First-principles data

Compound; Space group; Theory; Result
monoclinic FeCoSn2; P2/m; r2SCAN; electronic density of states at the Fermi level N(EF) 0.38 per eV per atom
rhombohedral KAg2YCl6; R3; r2SCAN+rVV10; "average Bader charge of K 0.86 e; average Bader charge of Ag 0.62 e; average Bader charge of Y 2.19 e; average Bader charge of Cl -0.72 e"